First-principles data

rev-vdW-DF2 run on B3N2Sb in C2/m finished: calculated density = 4.405 g/cm3, mean nearest-neighbour (NN) spacing = 1.632 Å, lattice parameter a = 13.30 Å, b-axis length = 2.651 Å, cell parameter along the c axis = 8.981 Å, β angle of the conventional unit cell = 119.8 degrees
PBEsol run on Zr3BaO6 in R32 finished: calculated density = 6.205 g/cm3, mean nearest-neighbour (NN) spacing = 2.113 Å, lattice parameter a = 5.967 Å, cell parameter along the c axis = 13.20 Å, mean first-shell distance at the Zr site = 2.149 Å
r2SCAN run on BeCdSSe in Pmm2 finished: calculated density = 4.627 g/cm3, mean nearest-neighbour (NN) spacing = 2.291 Å, lattice parameter a = 3.773 Å, b-axis length = 3.853 Å, cell parameter along the c axis = 5.740 Å, average nearest-neighbor distance at the 4-coordinate Be site = 2.228 Å
r2SCAN run on HfTa2C3 in Immm finished: calculated density = 13.86 g/cm3, mean nearest-neighbour (NN) spacing = 2.248 Å, lattice parameter a = 3.192 Å, b-axis length = 4.517 Å, cell parameter along the c axis = 9.578 Å, average nearest-neighbor distance at the 6-coordinate Hf site = 2.272 Å
PBEsol run on ZrNbC2 in P4/nmm finished: calculated density = 7.307 g/cm3, mean nearest-neighbour (NN) spacing = 2.231 Å, lattice parameter a = 3.226 Å, cell parameter along the c axis = 9.093 Å, average nearest-neighbor distance at the 6-coordinate Nb site = 2.259 Å
PBE run on ordered Si2.5Ge0.5P4 in Pm finished: calculated density = 2.641 g/cm3, mean nearest-neighbour (NN) spacing = 2.254 Å, lattice parameter a = 9.608 Å, b-axis length = 3.606 Å, cell parameter along the c axis = 9.631 Å, β angle of the conventional unit cell = 119.7 degrees
r2SCAN run on Ag2S in P43212 finished: calculated density = 6.811 g/cm3, mean nearest-neighbour (NN) spacing = 2.531 Å, lattice parameter a = 4.501 Å, cell parameter along the c axis = 11.93 Å, average nearest-neighbor distance at the 8-coordinate Ag site = 2.836 Å; vs measured: Ag2S (α, monoclinic, P21/c): density 7.23 g/cm³
PBEsol run on CdZnTe2 in I-42d finished: calculated density = 5.866 g/cm3, mean nearest-neighbour (NN) spacing = 2.670 Å, lattice parameter a = 6.276 Å, cell parameter along the c axis = 12.45 Å, shortest Cd nearest-neighbor distance = 2.797 Å
PBEsol run on BaNbS3 in P63/mmc finished: calculated density = 4.842 g/cm3, mean nearest-neighbour (NN) spacing = 2.658 Å, lattice parameter a = 6.768 Å, cell parameter along the c axis = 5.643 Å, average nearest-neighbor distance at the 6-coordinate Nb site = 2.476 Å
PBEsol run on GdIn in Pm-3m finished: calculated density = 8.606 g/cm3, mean nearest-neighbour (NN) spacing = 3.243 Å, lattice parameter a = 3.744 Å, average nearest-neighbor distance at the 8-coordinate Gd site = 3.243 Å; vs measured: a = 3.83 Å (CsCl type, X-ray diffraction)
PBEsol run on MoAgO3 in Pm-3m finished: calculated density = 7.198 g/cm3, mean nearest-neighbour (NN) spacing = 2.097 Å, lattice parameter a = 3.873 Å, average nearest-neighbor distance at the 6-coordinate Mo site = 1.936 Å
r2SCAN run on calcite CaCO3 finished: calculated density = 2.711 g/cm3, mean nearest-neighbour (NN) spacing = 1.501 Å, lattice parameter a = 5.003 Å, cell parameter along the c axis = 16.97 Å, average nearest-neighbor distance at the 6-coordinate Ca site = 2.358 Å; vs measured: density 2.71 g/cm³ (calcite, at STP), a = 4.98, c = 17.009 Å (calcite, natural white calcite, minor impurities)
PBEsol run on Co2Sr3O5Br2 in I4/mmm finished: calculated density = 5.358 g/cm3, mean nearest-neighbour (NN) spacing = 2.253 Å, lattice parameter a = 3.824 Å, average nearest-neighbor distance at the 5-coordinate Co site = 1.905 Å
PBEsol run on ZrRu6Ge3Si3 in P-6m2 finished: calculated density = 8.675 g/cm3, mean nearest-neighbour (NN) spacing = 2.469 Å, lattice parameter a = 5.332 Å, cell parameter along the c axis = 7.772 Å, average nearest-neighbor distance at the 10-coordinate Ru site = 2.610 Å
LDA run on MgAgCu in Imma finished: calculated density = 6.905 g/cm3, mean nearest-neighbour (NN) spacing = 2.631 Å, lattice parameter a = 4.890 Å, b-axis length = 5.397 Å, cell parameter along the c axis = 7.134 Å, average nearest-neighbor distance at the 12-coordinate Ag site = 2.778 Å
PBE+D3(BJ) run on Ge3S2Se4 in P3m1 finished: calculated density = 5.180 g/cm3, mean nearest-neighbour (NN) spacing = 2.511 Å, lattice parameter a = 3.535 Å, cell parameter along the c axis = 17.71 Å, average nearest-neighbor distance at the 6-coordinate Ge site = 2.521 Å
PBEsol run on Sn2GePb in Pmm2 finished: calculated density = 6.469 g/cm3, mean nearest-neighbour (NN) spacing = 2.740 Å, lattice parameter a = 4.508 Å, b-axis length = 4.558 Å, cell parameter along the c axis = 6.463 Å, average nearest-neighbor distance at the 4-coordinate Pb site = 2.813 Å
r2SCAN run on SrPbSn2O6 in P4/mmm finished: calculated density = 7.749 g/cm3, lattice parameter a = 4.068 Å, average nearest-neighbor distance at the 6-coordinate Sn site = 2.034 Å
PBEsol run on ordered NbAs0.25P0.75 in Cm finished: calculated density = 7.027 g/cm3, mean nearest-neighbour (NN) spacing = 2.527 Å, lattice parameter a = 6.699 Å, b-axis length = 6.699 Å, cell parameter along the c axis = 11.85 Å, β angle of the conventional unit cell = 106.4 degrees
PBEsol run on fcc Ni finished: calculated density = 9.379 g/cm3, mean nearest-neighbour (NN) spacing = 2.449 Å, lattice parameter a = 3.464 Å, average nearest-neighbor distance at the 12-coordinate Ni site = 2.449 Å; vs measured: density 8.9 g/cm³ (fibre), a = 3.524 Å (powder, standard reference value, from (222) reflection, X-ray diffraction)
r2SCAN run on Co6LiP4 in P-6m2 finished: calculated density = 6.696 g/cm3, mean nearest-neighbour (NN) spacing = 2.234 Å, lattice parameter a = 6.468 Å, cell parameter along the c axis = 3.316 Å, average nearest-neighbor distance at the 12-coordinate Li site = 2.713 Å
PBE+D3(BJ) run on ordered HfS1.2Se0.8 in P-3m1, P-3m1 order with 20% unlike pairs finished: calculated density = 6.862 g/cm3, mean nearest-neighbour (NN) spacing = 2.584 Å, lattice parameter a = 3.650 Å, cell parameter along the c axis = 29.38 Å
PBE run on Ti2ZrV2N5 in Cm finished: calculated density = 6.043 g/cm3, mean nearest-neighbour (NN) spacing = 2.052 Å, lattice parameter a = 9.591 Å, b-axis length = 4.287 Å, cell parameter along the c axis = 6.776 Å, β angle of the conventional unit cell = 134.9 degrees
PBE+D3(BJ) run on ordered WSe1.5Te0.5 in P-6m2, P3m1 order with 9% unlike pairs finished: calculated density = 9.696 g/cm3, mean nearest-neighbour (NN) spacing = 2.585 Å, lattice parameter a = 3.332 Å, cell parameter along the c axis = 26.08 Å
PBEsol run on ordered ZnSe0.75Te0.25 in Cm finished: calculated density = 5.492 g/cm3, mean nearest-neighbour (NN) spacing = 2.455 Å, lattice parameter a = 13.46 Å, b-axis length = 4.066 Å, cell parameter along the c axis = 7.027 Å, β angle of the conventional unit cell = 100.1 degrees
PBEsol run on Hg2SSe in Pmn21 finished: calculated density = 7.812 g/cm3, mean nearest-neighbour (NN) spacing = 2.572 Å
PBEsol run on VLaLiAs2 in Pmmm, spins alternating (010) planes finished: calculated density = 6.025 g/cm3, mean nearest-neighbour (NN) spacing = 2.666 Å
PBE run on PdCoMn2 in P4/mmm finished: calculated density = 8.470 g/cm3, mean nearest-neighbour (NN) spacing = 2.560 Å, lattice parameter a = 2.969 Å, cell parameter along the c axis = 6.121 Å, average nearest-neighbor distance at the 13-coordinate Mn site = 2.728 Å
PBEsol run on TaVO5 in I4mm finished: calculated density = 4.375 g/cm3, mean nearest-neighbour (NN) spacing = 1.796 Å, lattice parameter a = 5.085 Å, cell parameter along the c axis = 9.158 Å, average nearest-neighbor distance at the 5-coordinate V site = 1.789 Å
PBEsol run on TaWMoRu in F-43m, +1% biaxial strain in the (001) plane finished: calculated density = 14.93 g/cm3, mean nearest-neighbour (NN) spacing = 2.728 Å, min. Ta–1NN distance = 2.728 Å, distance from tantalum to the furthest atom in its first coordination sphere = 2.728 Å, out-of-plane strain normal to (001) = -0.819 %
PBEsol run on TaSi7C4Ge4 in P3m1 finished: calculated density = 5.068 g/cm3, mean nearest-neighbour (NN) spacing = 2.148 Å, lattice parameter a = 3.087 Å, cell parameter along the c axis = 28.43 Å, average nearest-neighbor distance at the 3-coordinate Ta site = 2.066 Å
PBE run on Sc2SnS2Te2 in I-4m2 finished: calculated density = 4.643 g/cm3, mean nearest-neighbour (NN) spacing = 2.710 Å, lattice parameter a = 5.929 Å, cell parameter along the c axis = 10.74 Å, average nearest-neighbor distance at the 6-coordinate Sc site = 2.875 Å